Computed values

Zr5NbC3 in C2/m / r²SCAN / shear modulus: 93 GPa / Young's modulus: 237 GPa
Na₂PtO₂(001) [Immm]/Ge(110) [Fd3̄m] interface / r2SCAN+rVV10 with HSE06 band edges / valence offset (film less substrate): -0.826 eV / conduction offset (film less substrate): 1.69 eV
Pm-3m CsCl(110) on I-42d CuInSe2(110) / r2SCAN+rVV10 with HSE06 band edges / valence offset (film less substrate): -3.30 eV / conduction offset (film less substrate): 2.55 eV
GeO₂(101̄1) [P3₁21] with a MoSi₂(001) [I4/mmm] overlayer / r2SCAN+rVV10 with HSE06 band edges (remark: this method failed a lab check: a barrier's change between two metals on one substrate) / electron barrier: 0.872 eV / hole barrier: 4.56 eV
PdCrO2 in R-3m / r²SCAN / shear modulus: 72 GPa / Young's modulus: 192 GPa
LiCoO₂(101̄4) [R3̄m]/GaAs(110) [F4̄3m] interface, fit 2 / r2SCAN+rVV10 with HSE06 band edges / valence offset (film less substrate): -1.66 eV / conduction offset (film less substrate): 1.29 eV
Sr₃Ti₂O₇(001) [I4/mmm] with a RuO₂(110) [P4₂/mnm] overlayer / r2SCAN+rVV10 with HSE06 band edges (remark: this method failed a lab check: a barrier's change between two metals on one substrate) / electron barrier: 2.12 eV / hole barrier: 1.33 eV
Hf(0001)/SrHfO₃(001) (orthorhombic perovskite type) / r2SCAN+rVV10 (remark: this method failed a lab check: a work of adhesion's change between two substrates) / work of separation: 2.16 J/m² / work of adhesion (at most twice the metal's surface energy): 2.16 J/m² / contact angle: 90.0 degrees